{"compound": "Zr2Cu4As5", "space_group": "I4/mmm", "method": "r²SCAN", "small-sphere absorption in water over the 400–700 nm range [μm²/μm³]": 16, "small-sphere absorption in water over the 700–1350 nm range [μm²/μm³]": 4.6}